DFT results

Crystal  Symmetry  Case  Theory  Remark  Result
tetragonal barium titanate  -  interstitial fluorine atom (F_i)  HSE06 hybrid DFT  the perfect host is probably unstable at 0 K; a lower state may be missing; the guest may have taken a host atom's site; a further charge may be stable; this method missed its lab check  highest stable charge state 2 e
alpha-Al2O3  R-3c  Rh on Al's site  r²SCAN with HSE06 band edges  a charge may not be stable; a further charge may be stable; the carriers may be the host's own  highest stable charge state 3 e
zincblende aluminum arsenide  -  tin-for-arsenic substitution (Sn_As)  r²SCAN with HSE06 band edges  a charge may not be stable; this method missed its lab check  highest stable charge state 2 e
rutile magnesium fluoride  P4_2/mnm  sulfur-for-fluorine substitution (S_F)  DD-RSH-CAM  a lower state may be missing; the carriers may be the host's own; a charge may not be stable; a further charge may be stable; this method missed its lab check  highest stable charge state 5 e
monoclinic Al7BN8  Cm  interstitial arsenic atom (As_i), alloy with an ordered atomic arrangement  HSE06 hybrid DFT  a lower state may be missing; a further charge may be stable; this method missed its lab check  highest stable charge state 3 e
alpha-germanium telluride  -  carbon-for-tellurium substitution (C_Te)  r²SCAN+rVV10 with HSE06 band edges  a further charge may be stable; this method missed its lab check  highest stable charge state 0.00 e; lowest value of q among the stable charge states -2 e
ZnInGaO4  R3m  La on Ga's site  r²SCAN with HSE06 band edges  -  highest stable charge state 1 e; lowest value of q among the stable charge states 0.00 e
α-aluminum fluoride  -  carbon-for-fluorine substitution (C_F)  HSE06 hybrid DFT  a further charge may be stable  highest stable charge state 3 e; lowest value of q among the stable charge states -3 e